First-principles data

At the r²SCAN level, the TaTiB3(001) surface (Cmcm, #63) (film 6.1 angstroms in thickness) shows an E_surf of 3.87 J/m2.